Simulation summary

Pb3SSeTe in P21/m, (010) surface, 8.7 Å film; r²SCAN; calculated smallest direct gap: 1.587 eV
Nb$_2$RhAl$_3$ in P6$_3$/mmc, No. 194, Nb$_{\mathrm{Rh}}^{0}$, relative to the pure elements, supercell of 36 atoms; r²SCAN; formation energy: 2.92 eV
Hf2TiRh3 in P4/mmm; PET-MAD-S 1.6 (machine-learned potential); volume: 16.4 Å³/atom
HfRuCo$_2$B in P2/m, No. 10, Ir$_{\mathrm{Ru}}$, sublattice concentration 1/6; r²SCAN; density of states within about 0.4 eV of the Fermi level: 0.402 states/eV per atom; spin polarisation near the Fermi level: -31.75 %; net spin moment of the cell: 6.001 μB; largest spin moment on one atom: 0.736 μB
W$_4$Cr$_5$(100) surface in I4/mmm, No. 139, 8.9 Å thin film; r²SCAN; work function: 4.06 eV
KNa$_2$Au$_3$P$_2$ in R$\bar{3}$m, No. 166; PBEsol (remark: doubtful: the gap is so narrow that the bands may be inverted); mean electron effective mass: 0.22 m_e
Sn2GeSi2 in P-1, Pb substituting for Sn (next to 1 Ge, 2 Si and 1 Sn), 1 in 12; PET-OMat-S (machine-learned potential); substitution energy: 0.55 eV
ScCu$_4$Ga$_3$O$_8$ in P2/m, No. 10, Al$_{\mathrm{Ga}}$ (site 3 of 3), sublattice concentration 1/6; HSE06 (remark: doubtful: it includes the strain energy of another functional's geometry); substitution energy: -2.80 eV
Sc$_2$InN, (10$\bar{1}$0)-oriented slab, ~14 Å thick, indexed on the ordered crystal's axes, outermost In replaced by Tl; HSE06; density of states within about 0.2 eV of the Fermi level: 0.487 states/eV per atom
PdAuSn$_4$ in P4/mmm, No. 123; vdW-DF; density of states within about 0.4 eV of the Fermi level: 0.513 states/eV per atom
Ag$_4$Al$_3$(100) surface in Immm, No. 71, 7.6 Å thin film; PBEsol+D3(BJ); density of states within about 0.2 eV of the Fermi level: 0.308 states/eV per atom
Ir$_3$Co$_2$ in R$\bar{3}$m, No. 166; r²SCAN; density of states within about 0.2 eV of the Fermi level: 1.077 states/eV per atom; spin polarisation near the Fermi level: -27.57 %; largest spin moment on one atom: 1.978 μB
LiSr$_4$Ta$_3$O$_{12}$ in Im$\bar{3}$m, No. 229; HSE06; formation energy: -3.03 eV/atom
Ti2WRu in P4/mmm; r²SCAN+SOC; volume: 15.1 Å³/atom
Sc2InAl3N6 in Pmm2, Cd substituting for Al (site 3 of 3), 1 in 12; HSE06; lattice constant a: 3.037 Å; lattice constant b: 4.478 Å; lattice constant c: 9.097 Å; mean distance from the doped site to its 6 nearest neighbours: 2.270 Å; change in volume per atom: 2.950 %
Pb$_4$SnSTe$_4$ in Cm, No. 8, Sb$_{\mathrm{Te}}$ (site 4 of 4), sublattice concentration 1/12; rVV10; calculated widest gap near the Fermi level: 0.461 eV; calculated gap between filled and empty levels: 0.000 eV
CaGe2, (11-20) film, about 10 Å thick, with Mg for the outermost Ca; PBEsol; calculated band gap: 0.00 eV
Sr3In4Al2 in C2/m, (010) surface, 9.7 Å film; r²SCAN; surface energy: 0.80 J/m2
CaLa$_2$Cu$_4$Si$_4$ in Immm, No. 71, La$_{\mathrm{Cu}}^{0}$ (4-fold site), relative to the pure elements, supercell of 33 atoms; LDA (remark: doubtful: it includes the strain energy of another functional's geometry); formation energy: 2.11 eV
Ge$_3$Sb$_2$Se$_3$Te$_3$ in Cm, No. 8, Cu$_{\mathrm{Ge}}$ (site 2 of 3), sublattice concentration 1/9; rVV10; density of states within about 0.4 eV of the Fermi level: 0.266 states/eV per atom
Zr$_2$Ti$_2$Zn$_2$GaSi in C222, No. 21; r²SCAN; volume: 16.6 Å³/atom
ordered W$_{0.5}$Mo$_{0.5}$S$_{0.75}$Te$_{1.25}$ in P3m1, No. 156; HSE06; calculated gap between filled and empty levels: 0.022 eV
Sr2ZnPAs in Cmc21, (110) surface, 12.2 Å film; optB88-vdW; ionization energy: 2.97 eV
AgInSTe in Cc, (010) surface, 13.0 Å film; PBEsol; electron affinity: 4.53 eV
pyrite-type magnesium peroxide, In$_{\mathrm{Mg}}$, 25% In doping; PBEsol+SOC; net spin moment of the cell: 1 μB; largest spin moment on one atom: 0.412 μB; largest orbital moment on one atom, in size: 0.000 μB
ordered W$_{0.75}$Mo$_{0.25}$ in C2/m, No. 12, Pb$_{\mathrm{Mo}}$, sublattice concentration 1/8; HSE06; density of states within about 0.4 eV of the Fermi level: 0.324 states/eV per atom
Fe2Pd5Pt in I4/mmm; r²SCAN; formation energy: -0.19 eV/atom
BaSr$_2$Ca$_4$(11$\bar{2}$0) surface in P3m1, No. 156, 10.0 Å thin film; r²SCAN; density of states within about 0.2 eV of the Fermi level: 1.349 states/eV per atom
Ti$_2$GeO$_6$(001) surface in C2/c, No. 15, 10.1 Å thin film; HSE06; calculated smallest direct gap: 4.583 eV
HfFe$_5$ in F$\bar{4}$3m, No. 216, Ti$_{\mathrm{Hf}}$, sublattice concentration 1/4; PBEsol+DMFT; largest lasting moment of a d shell in the paramagnet: 2.306 μB; largest instantaneous moment of a d shell: 2.639 μB
NaSrAs(110) surface in F$\bar{4}$3m, No. 216, 7.6 Å thin film; HSE06; calculated band gap: 1.18 eV
LaZr7Si4 in C2, middle pair; r²SCAN; density of states within about 0.4 eV of the Fermi level: 0.632 states/eV per atom; interaction energy of the pair (negative for attraction): -0.184 eV